First-principles data

vacuum-separated Hf0.5Zr0.5O2 (100) slab containing 6 cation planes and constructed from the non-centrosymmetric orthorhombic structure (space group Pca2_1), polar axis c, Hf and Zr in alternate planes, 1×2 cell, bare, doped with 1 La for Hf and 1 F for O per 51 Å² cell, dopants in the outermost cation layer at the face with the lower vacuum level before doping | PBEsol on r2SCAN+rVV10 geometries (remark: the same calculation in r2SCAN+rVV10 missed its lab check; the doped film is only metastable) | segregation energy E_seg relative to the centre of the film (negative if favourable): -2.077 eV per La
m-HfO2 (-111) slab in vacuum (P21/c, 6 cation layers), 2 H2O on each face, 2 La_Hf + 1 V_O per 44 Å² cell, dopants in the subsurface cation layer | one-shot HSE06 on r2SCAN+rVV10 orbitals and geometries (remark: the same calculation in r2SCAN+rVV10 missed its lab check) | segregation energy E_seg relative to the centre of the film (negative if favourable): -0.227 eV per La